Calculated properties

IrSi (Pnma), He bound to the Ir vacancy, He coordinated by 6 Si and 4 Ir by r²SCAN → shortest He-Si interatomic distance 2.39 Å, shortest He-Ir interatomic distance 2.78 Å, off-center displacement of He from the vacancy at the nearest ideal Ir site 0.09 Å